interstitial Cu at the NiSi(101)/Si(111) interface, sheet concentration of 1.95×10¹⁴ atoms/cm² / HSE06 (remark: another sort of site lies lower; a lone dopant may differ; an idealized interface; the same calculation in r2SCAN failed its lab check) / interface segregation energy E_seg with respect to bulk Si -1.83 eV / dopant energy at the interface relative to that in bulk NiSi -1.90 eV / ΔE for impurity transfer (bulk Si → bulk NiSi) 0.07 eV / Schottky barrier height change for electrons relative to the clean interface 0.13 eV
interstitial Na at the interface between SiO2 and Si(001), modelled as abrupt, sheet concentration of 1.69×10¹⁴ atoms/cm² / HSE06 (remark: a lone dopant may differ; an idealized interface; this method failed its lab check) / interface segregation energy E_seg with respect to bulk Si -2.09 eV
Zr_Ni at the A-type NiSi2(111)/Si(111) interface, sheet concentration of 1.95×10¹⁴ atoms/cm² / HSE06 (remark: another sort of site lies lower; an idealized interface; the same calculation in r2SCAN failed its lab check) / dopant energy at the interface relative to that in bulk NiSi2 -0.66 eV / Schottky barrier height change for electrons relative to the clean interface -0.44 eV
Ti5Si3(0001)/Si(111) contact with Sb dopant atoms on interfacial Si sites, sheet concentration of 1.95×10¹⁴ atoms/cm² / HSE06 (remark: the contact is strongly strained; the reference site may not be converged; a lone dopant may differ; an idealized interface; the same calculation in r2SCAN failed its lab check) / interface segregation energy E_seg with respect to bulk Si -1.14 eV / dopant energy at the interface relative to that in bulk Ti5Si3 -0.41 eV / ΔE for impurity transfer (bulk Si → bulk Ti5Si3) -0.73 eV